Calculated properties

ZnMnN [R3m, no. 160] by r2SCAN + spin-orbit coupling => magnetocrystalline anisotropy constant 0.54 MJ/m³, magneto-crystalline anisotropy energy E_MCA 0.12 meV per magnetic atom